Calculated properties

According to DFT-r2SCAN, Ca2NiSn2 (C2/m) has a mean Bader basin volume (Ca) of 15.1 Å³, a mean Bader basin volume (Ni) of 21.1 Å³ and a mean Bader basin volume (Sn) of 35.9 Å³.

According to r2SCAN+rVV10, mercury vanadium telluride (HgV4Te8) (No. 216) has a mean Bader basin volume (Hg) of 27.2 Å³, a mean Bader basin volume (V) of 11.9 Å³ and a mean Bader basin volume (Te) of 34.1 Å³.

At the DFT-r2SCAN level, manganese silicide (Mn2Si) (No. 189) shows a mean Bader basin volume (Mn) of 11.7 Å³ and a mean Bader basin volume (Si) of 15.6 Å³.

At the DFT-r2SCAN level, YCuAu4Ga2 (R-3m) shows a mean Bader basin volume (Y) of 15.3 Å³, a mean Bader basin volume (Cu) of 11.0 Å³, a mean Bader basin volume (Au) of 22.5 Å³ and a mean Bader basin volume (Ga) of 14.1 Å³.